perovskite SrTiO3 with 1 Al for Ti and 1 Nb for Ti in 8 formula units (lowest arrangement found, stress-free, space group Pm) was studied in DD-PBE0 on r2SCAN+rVV10 geometries (remark: not checked against measurements), where its calculated band-gap energy equals 3.42 eV.
A surface Si atom (bonded to 2 Si, and to 2 O of the adsorbate; 0.7 Å above the adsorbate-free surface's top heavy atom) beside reacted H2O2 (split into 2 × OH (on Si)) on Si(111) slab with every first-layer Si singly terminated by H (adsorbed at a surface density of 0.87 × 10¹⁴ per cm²) was studied in PBEsol ΔSCF on r2SCAN+rVV10 geometries (remark: other products may be lower), where its silicon 2p3/2 ionisation energy referred to the adsorbate-free surface's vacuum level after calibration against a single measured line equals 105.50 eV and its Si 2p3/2 CLS relative to the substrate component equals 1.37 eV.